Simulation summary

When lithium tantalum niobium oxide (Li<sub>2</sub>TaNbO<sub>6</sub>) (C2) is calculated with LDA (remark: doubtful: it includes the strain energy of another functional's geometry), the enthalpy of formation is -2.94 eV per atom.